Within rev-vdW-DF2, NO adsorbed on bare Ta(110) (coverage 0.81 per nm², intact) (remark: at best metastable, as a reacted form is lower in r2SCAN+rVV10) is found to have a shortest N_ads–Ta_surf bond distance of 2.03 Å.